Calculated properties

Crystal & Space group & Method & Lowest zone-center optical phonon frequency (negative if imaginary) [1/cm] \\
\hline
Mg$_2$Pd$_4$Sn$_3$ & C2/m, #12 & PBEsol & 49.96 \\